First-principles data

We ran r2SCAN+SOC on a neutral v$_\text{Pd}$ center (site 1 of 2) in Pd$_6$CuGa (P4/mmm, No. 123) (32-atom cell) and found that its density of states within about 0.4 eV of the Fermi level is 0.821 states/eV per atom.

When the (001) surface of Rh$_5$NiIn$_6$ (P2/m, No. 10) (13.7 Å film) is calculated with HSEsol, the density of states within about 0.2 eV of the Fermi level is 0.302 states/eV per atom.

When Si substituting for B in In3BN4 (P-43m) (1 in 8) is calculated with PET-OMat-S+D3(BJ) (machine-learned potential), the substitution energy is -2.40 eV.

We ran DFT-HSE06 on the (100) surface of Li$_2$ZnSiS$_4$ (I$\bar{4}$, No. 82) (8.3 Å film) and found that its mean distance to the nearest neighbour is 2.202 Å, its distance between the film's outermost nuclei is 8.310 Å and its shortest distance between two atoms is 2.077 Å.

We ran DFT-r2SCAN on the (100) surface of AgSO4 (I-4) (8.8 Å film) and found that its work function is 7.47 eV.

We ran SCAN on Nb$_3$MoRu$_2$ (P4/mmm, No. 123) and found that its density of states within about 0.4 eV of the Fermi level is 0.816 states/eV per atom.

We ran PBEsol+D3(BJ) on a neutral Au$_\text{Se}$ center in AuGaSe$_2$ (P4$_2$/m, No. 84) (32-atom cell, from the pure elements) (remark: doubtful: it includes the strain energy of another functional's geometry) and found that its formation energy is 2.51 eV.

We ran r2SCAN+D3(BJ) on a Na$_\text{Ta}$ center (site 2 of 2) in 4Hb-TaS$_2$ (1 in 12) and found that its density of states within about 0.4 eV of the Fermi level is 0.466 states/eV per atom.

We ran rMS-RPBEl on a neutral In$_\text{Bi}$ center in Ti$_5$InBi$_2$ (C2/c, No. 15) (32-atom cell) and found that its density of states within about 0.4 eV of the Fermi level is 0.966 states/eV per atom.

We ran DFT-r2SCAN on the (001) surface of HgP2 (P43212) (19.6 Å film) and found that its ionization potential is 4.93 eV.

When VCr5W2 (C2) is calculated with RPA@r2SCAN, the energy of mixing from V3W and Cr3W in the Immm structure is -39.97 meV/atom.

When a (100) slab of Sr$_2$RhCuO$_6$ (about 10 Å thick) is calculated with DFT-r2SCAN, the net magnetic moment is 0.30 μB per atom.

When ErRu₂Si₂(100) (I4/mmm) (8.3 Å slab) is calculated with DFT-PBEsol, the mean distance to the nearest neighbour is 2.489 Å, the distance between the film's outermost nuclei is 6.234 Å and the shortest distance between two atoms is 2.323 Å.

We ran DFT-r2SCAN on MgAu2Sn (P4/mmm) and found that its density of states within about 0.4 eV of the Fermi level is 0.311 states/eV per atom.

When huntite-type LaFe$_3$B$_4$O$_{12}$ is calculated with optB88-vdW (remark: not the ground state), the largest spin moment on one atom is 4.091 μB.

When a neutral Si interstitial in Y3Ag2Si4 (C2/m) (27-atom cell) is calculated with DFT-HSE06, the density of states within about 0.4 eV of the Fermi level is 0.256 states/eV per atom.

We ran LDA+SOC on a sheet of CdPSe2S (C2/m) (1 layer) and found that its hole mass (harmonic mean over directions) is 0.542 m_e.

When a neutral Hf$_\text{In}$ center in Hf$_6$PdIn$_2$ (P$\bar{6}$2m, No. 189) (27-atom cell) is calculated with DFT-HSE06, the density of states within about 0.4 eV of the Fermi level is 0.644 states/eV per atom.

We ran DFT-r2SCAN on a Cd$_\text{Al}$ center in NbNiAl$_2$ (P4/mmm, No. 123) (1 in 16) and found that its substitution energy is 1.51 eV.

We ran PBEsol+DMFT on a neutral v$_\text{O}$ center (2-fold site) in ScAgCr$_2$O$_8$ (I$\bar{4}$m2, No. 119) (36-atom cell) and found that its largest lasting moment of a d shell in the paramagnet is 1.505 μB and its largest instantaneous moment of a d shell is 2.101 μB.

When the (11$\bar{2}$0) surface of Ba$_2$Rh$_2$Zn (R$\bar{3}$m, No. 166) (6.7 Å film) is calculated with DFT-r2SCAN, the work function is 2.51 eV.

We ran DFT-HSE06 on the (001) surface of Al2VO5 (Cmcm) (4.8 Å film) and found that its electron affinity is 3.23 eV.

When a neutral Va$_\text{V}$ center (site 3 of 3) in VTe$_2$ (P$\bar{6}$m2, No. 187) (36-atom cell, Te-rich) is calculated with MACE-MPA-0 (machine-learned potential) (remark: doubtful: it includes the strain energy of another functional's geometry), the formation energy is 0.81 eV.

When TiTe$_2$ (P6$_3$mc, No. 186) is calculated with r2SCAN+D3(BJ), the lattice constant a is 3.762 Å and the lattice constant c is 13.46 Å.